First-principles data

formula; space group; method; 450 nm reflectance [%]; 550 nm reflectance [%]; 633 nm reflectance [%]; 650 nm reflectance [%]
Mg6Ag2Zn; Immm; r2SCAN; 85; 85; 84; 83